Calculated properties

rhombohedral Ti₃B₄N (R3̄m) by r²SCAN, quasi-harmonic to first order → direction-averaged linear expansion coefficient αL(300 K) computed with the r2SCAN functional 6.0 10⁻⁶/K, r2SCAN average linear TEC in the range 300–1000 K 7.9 10⁻⁶/K, r2SCAN Grüneisen parameter γ at 300 K 1.53, constant-volume thermal pressure coefficient at 300 K from the r2SCAN functional 4.58 MPa/K, αa (300 K, r2SCAN) 5.4 10⁻⁶/K, linear thermal expansion coefficient along the b axis at 300 K (r2SCAN) 5.4 10⁻⁶/K
trigonal LiPd₂Be₁₅(011̄1) surface (P3m1) by DFT-r2SCAN → surface energy 2.1 J m⁻²